Calculated properties

crystal & space group & theory & remark & highest Γ-point phonon frequency [cm^-1] \\
\hline
SrCa₂BiN & P4/mmm, tetragonal & r²SCAN+rVV10 & without LO-TO splitting & 319 \\